Formula & System & Functional & Remark & Result \\
\hline
the reaction CH2CC* + O* → CHCC* + OH* on Ru(10-11) & - & harmonic transition-state theory on r2SCAN+rVV10//rev-vdW-DF2 & the same calculation in rev-vdW-DF2 missed its lab check on barriers & log10 of the forward reaction rate per site in s⁻¹ at unit coverages and 200 °C -3.7; log10 of the forward reaction rate per site in s⁻¹ at unit coverages and 300 °C -0.7; log10 of the forward reaction rate per site in s⁻¹ at unit coverages and 400 °C 1.4; log10 of the reverse reaction rate per site in s⁻¹ at unit coverages and 300 °C 1.1 \\
dissociation of adsorbed CH2NH2 into adsorbed CH2NH and H on Mo(321) & - & harmonic transition-state theory on rev-vdW-DF2 & this method missed its lab check on barriers & log10 of the forward rate coefficient in s⁻¹ at 200 °C 4.4; log10 of the forward rate coefficient in s⁻¹ at 300 °C 5.8; log10 of the forward rate coefficient in s⁻¹ at 400 °C 6.8; log10 of the reverse reaction rate per site in s⁻¹ at unit coverages and 300 °C -1.9 \\
C2H4* + O* -> CH2CH* + OH* on Ir (211) & - & harmonic transition-state theory on rev-vdW-DF2 & this method missed its lab check on barriers & log10 of the forward reaction rate per site in s⁻¹ at unit coverages and 200 °C -3.7; log10 of the forward reaction rate per site in s⁻¹ at unit coverages and 300 °C -0.7; log10 of the forward reaction rate per site in s⁻¹ at unit coverages and 400 °C 1.3; log10 of the reverse reaction rate per site in s⁻¹ at unit coverages and 300 °C -1.3 \\
reaction star-C4* → CCC* + C* on Si-terminated C54-TiSi2(111) & star-C4: three bare carbon atoms around a fourth & harmonic transition-state theory on rev-vdW-DF2 & this method missed its lab check on barriers; the surface itself rearranges & log10 of the forward rate coefficient in s⁻¹ at 200 °C 3.1; log10 of the forward rate coefficient in s⁻¹ at 300 °C 4.9; log10 of the forward rate coefficient in s⁻¹ at 400 °C 6.2; log10 of the reverse reaction rate per site in s⁻¹ at unit coverages and 300 °C 3.5 \\
elementary step AlH(CH3)2* + TiF4* → AlH(CH3)2F* + TiF3* on the Al-terminated (110) surface of γ-TiAl & - & harmonic transition-state theory on optB88-vdW//rev-vdW-DF2 & the same calculation in rev-vdW-DF2 missed its lab check on barriers & log10 of the forward reaction rate per site in s⁻¹ at unit coverages and 200 °C 7.0; log10 of the forward reaction rate per site in s⁻¹ at unit coverages and 300 °C 8.2; log10 of the forward reaction rate per site in s⁻¹ at unit coverages and 400 °C 9.0; log10 of the reverse reaction rate per site in s⁻¹ at unit coverages and 300 °C 10.7 \\
dissociation of adsorbed CH3C(O)NCH into adsorbed CH3C(O)NC and H on Rh(111) & - & harmonic transition-state theory on RPBE//rev-vdW-DF2 & the saddle has no imaginary mode on a rigid slab & log10 of the forward rate coefficient in s⁻¹ at 200 °C 11.8; log10 of the forward rate coefficient in s⁻¹ at 300 °C 12.1; log10 of the forward rate coefficient in s⁻¹ at 400 °C 12.3; log10 of the reverse reaction rate per site in s⁻¹ at unit coverages and 300 °C 6.0 \\
Mo(NH2)F_ads → MoF_ads + NH2_ads on Mo2N(001) (β phase, Mo/N surface termination) & - & harmonic transition-state theory on optB88-vdW//rev-vdW-DF2 & the same calculation in rev-vdW-DF2 missed its lab check on barriers & log10 of the forward rate coefficient in s⁻¹ at 200 °C 2.8; log10 of the forward rate coefficient in s⁻¹ at 300 °C 4.8; log10 of the forward rate coefficient in s⁻¹ at 400 °C 6.2; log10 of the reverse reaction rate per site in s⁻¹ at unit coverages and 300 °C 8.8 \\
splitting of cyclo[CH(SiCl3)CHCHCHCH]* into cyclopentadienyl* and SiCl3* on CsCl-type RuSi(110) with mixed Ru/Si termination & - & harmonic transition-state theory on rev-vdW-DF2 & this method missed its lab check on barriers & log10 of the forward rate coefficient in s⁻¹ at 200 °C -4.1; log10 of the forward rate coefficient in s⁻¹ at 300 °C -1.0; log10 of the forward rate coefficient in s⁻¹ at 400 °C 1.3; log10 of the reverse reaction rate per site in s⁻¹ at unit coverages and 300 °C -8.2; log10 of the reactive sticking coefficient at 300 °C -7.9 \\
reaction Al(CH3)3Cl* + TiCpCl2* → Ti(CH3)CpCl2* + Al(CH3)2Cl* on Al-terminated Al3Ti(110) & - & harmonic transition-state theory on RPBE//rev-vdW-DF2 & only an estimate, as no saddle converged & log10 of the forward reaction rate per site in s⁻¹ at unit coverages and 200 °C 2.3; log10 of the forward reaction rate per site in s⁻¹ at unit coverages and 300 °C 4.4; log10 of the forward reaction rate per site in s⁻¹ at unit coverages and 400 °C 5.9 \\
loss of one H atom from adsorbed CH3CHCHC to the surface, forming CH2CHCHC* and H*, on Si-terminated NbSi2(10-12) & - & harmonic transition-state theory on rev-vdW-DF2 & this method missed its lab check on barriers & log10 of the forward rate coefficient in s⁻¹ at 200 °C 0.6; log10 of the forward rate coefficient in s⁻¹ at 300 °C 2.9; log10 of the forward rate coefficient in s⁻¹ at 400 °C 4.4; log10 of the reverse reaction rate per site in s⁻¹ at unit coverages and 300 °C 3.7 \\
elementary step SiHN(CH3)2* → SiN(CH3)2* + H* at the Co/Si-terminated (100) surface of CoSi & - & harmonic transition-state theory on rev-vdW-DF2 & this method missed its lab check on barriers & log10 of the forward rate coefficient in s⁻¹ at 200 °C 9.7; log10 of the forward rate coefficient in s⁻¹ at 300 °C 10.4; log10 of the forward rate coefficient in s⁻¹ at 400 °C 10.9 \\
surface reaction Si2H6* + F* → SiH3SiH2* + HF* on the Si-terminated TaSi2(10-12) surface & - & harmonic transition-state theory on optB88-vdW//rev-vdW-DF2 & the same calculation in rev-vdW-DF2 missed its lab check on barriers; an adsorbate has partly split; a lower path, on which other bonds change too, may exist; a much lower path may exist & log10 of the forward reaction rate per site in s⁻¹ at unit coverages and 200 °C -7.1; log10 of the forward reaction rate per site in s⁻¹ at unit coverages and 300 °C -3.2; log10 of the forward reaction rate per site in s⁻¹ at unit coverages and 400 °C -0.5 \\